Simulation summary

Formula & Case & Method & Remark & Result \\
\hline
amorphous InGaZnO4 (cooled at 270 K/ps) & Ga atom (bonded to 4 O; 3.24 Å from the defect) at an O vacancy (charge 0; the missing O was bonded to 2 In and 1 Zn; nearest metals Zn at 1.7 Å, In at 1.8 Å, In at 2.3 Å, Ga at 3.2 Å and Ga at 3.2 Å) & LAK on r²SCAN geometries & such values missed their lab check; a learned potential made the glass & ⁷¹Ga NMR quadrupolar coupling parameter C_Q 21.6 MHz \\
amorphous HfO2 with 6.7 OH per nm² & reaction O-H* + Ru(tmm)(CO)3 → O-Ru(CO)3(tmm·H)* (Ru(tmm)(CO)3 = tricarbonyl(trimethylenemethane)ruthenium) at a full inhibitor layer of bis(dimethylamino)dimethylsilane (bound by SiMe2(NMe2)2 + H* → SiC4H12N* + C2H7N; 1.7 per nm²), less one molecule per cell,, 1.19 nm² cell, gas at 10 Pa & transition-state theory on optB88-vdW//r²SCAN+rVV10 & not checked against measurements; one patch of a glass that a learned potential made; with estimated vibrations & Arrhenius activation energy referenced to the adsorbed state at 250 °C 1.57 eV; base-10 logarithm of the unimolecular rate constant from the adsorbed state in s⁻¹ at 250 °C -3.5; log k$_b$ (base 10, backward reaction, s⁻¹) at 250 °C 2.9; base-10 logarithm of the per-site forward rate in s⁻¹ at 250 °C, assuming no reverse reaction -6.5 \\
BF2 adsorbed on W(110) & - & optB88-vdW//rev-vdW-DF2 & the same calculation in rev-vdW-DF2 missed its lab check & energy of formation from HF(g), BH$_3$(g) and H$_2$(g) -3.48 eV \\
amorphous In-Ga-Zn oxide (In:Ga:Zn = 2:2:1) & O atom (bonded to 2 Ga and 1 Zn; 2.98 Å from the defect) at interstitial H (charge +1; as a hydroxyl; nearest metals Ga at 2.3 Å, Ga at 2.5 Å, Zn at 2.6 Å, In at 2.7 Å and Zn at 3.2 Å) & LAK on r²SCAN geometries & such values missed their lab check; a learned potential made the glass & ¹⁷O quadrupolar coupling constant C_Q 5.50 MHz \\